First-principles data

Q: What does r²SCAN give for Ca4PdAg3 [P4/mmm]?
A: The NN Ca–Pd separation is 3.07 Å and the NN Ca–Ag separation is 3.18 Å.

Task: estimate the r²SCAN result for Pd1 Sb1 Ti1 [Pnma].
Answer: NN Pd–Sb separation 2.62 Å and NN Ti–Sb separation 2.80 Å

Task: estimate the r²SCAN result for Gd4 Hf3 O12 [P1̄].
Answer: NN Hf–O separation 2.06 Å and NN Gd–O separation 2.21 Å

Q: What does r²SCAN give for Ge4 Pd7 Y3 [C2/m]?
A: The NN Pd–Ge separation is 2.51 Å and the NN Y–Ge separation is 2.99 Å.

Q: What does r²SCAN give for Mn2 Si2 Tb1 [I4/mmm]?
A: The NN Si–Si separation is 2.40 Å, the NN Mn–Si separation is 2.45 Å and the NN Tb–Si separation is 3.05 Å.

Q: What does r²SCAN give for S1 Sn1 Y2 [R3̄m]?
A: The NN Y–S separation is 2.88 Å and the NN Y–Sn separation is 3.02 Å.

Q: What does r²SCAN+U give for Mn1 Na4 O6 Zn1 [C2]?
A: The NN Mn–O separation is 1.92 Å, the NN Zn–O separation is 2.05 Å and the NN Na–O separation is 2.22 Å.

Task: estimate the r²SCAN result for Ag1 Au4 Pd3 [C2/m].
Answer: NN Pd–Au separation 2.79 Å, NN Au–Au separation 2.84 Å and NN Pd–Ag separation 2.84 Å

Q: What does r²SCAN give for Rh3 Sn5 Sr2 [Ibam]?
A: The NN Rh–Sn separation is 2.63 Å and the NN Sr–Sn separation is 3.27 Å.

Q: What does r²SCAN give for Ag3 Au6 Ti1 [P2₁/m]?
A: The NN Ti–Au separation is 2.80 Å, the NN Ag–Au separation is 2.85 Å and the NN Au–Au separation is 2.85 Å.

Q: What does r²SCAN+U give for Sr16Fe16O43 [P-1]?
A: The NN Fe–O separation is 1.82 Å and the NN Sr–O separation is 2.48 Å.

Task: estimate the r²SCAN result for Ag6 F4 O1 [Cc].
Answer: NN Ag–O separation 2.04 Å and NN Ag–F separation 2.09 Å

Q: What does r²SCAN+rVV10 give for C14H14CdN4O4 [Iba2]?
A: The NN Cd–O separation is 2.23 Å.

Q: What does r²SCAN give for Sr3Mg3Ga8 [Immm]?
A: The NN Ga–Ga separation is 2.66 Å, the NN Mg–Ga separation is 2.78 Å, the NN Mg–Mg separation is 3.06 Å and the NN Sr–Ga separation is 3.20 Å.

Q: What does r²SCAN+rVV10 give for Rb6HgS4 [P63mc]?
A: The NN Hg–S separation is 2.62 Å and the NN Rb–S separation is 3.24 Å.

Q: What does r²SCAN give for Ga1 Pd4 Sc2 Y1 [R3̄m]?
A: The NN Pd–Ga separation is 2.54 Å, the NN Sc–Pd separation is 2.71 Å and the NN Y–Pd separation is 3.01 Å.

Q: What does r²SCAN give for GdMgPt [P-62m]?
A: The NN Mg–Pt separation is 2.72 Å and the NN Gd–Pt separation is 3.03 Å.

Task: estimate the r²SCAN result for Cu2 Sr3 Zn4 [C2/m].
Answer: NN Cu–Zn separation 2.51 Å and NN Sr–Zn separation 3.20 Å

Q: What does r²SCAN+rVV10 give for Ba2ZnBiAs [P21/m]?
A: The NN Zn–As separation is 2.35 Å, the NN Zn–Bi separation is 2.78 Å and the NN Ba–As separation is 3.12 Å.

Q: What does r²SCAN give for Au2 Ca8 Pt1 [C2/m]?
A: The NN Ca–Pt separation is 2.78 Å and the NN Ca–Au separation is 2.96 Å.

Q: What does r²SCAN give for As2 Fe1 V1 [Pmc2₁]?
A: The NN Fe–As separation is 2.41 Å and the NN V–As separation is 2.49 Å.

Q: What does r²SCAN+rVV10 give for P1 S4 Y1 [P1̄]?
A: The NN P–S separation is 2.00 Å and the NN Y–S separation is 2.71 Å.

Task: estimate the r²SCAN+rVV10 result for As1 P1 [P2/m].
Answer: NN P–P separation 2.22 Å and NN As–P separation 2.35 Å

Task: estimate the r²SCAN result for YZr [Pmmn].
Answer: NN Zr–Zr separation 3.14 Å and NN Y–Y separation 3.35 Å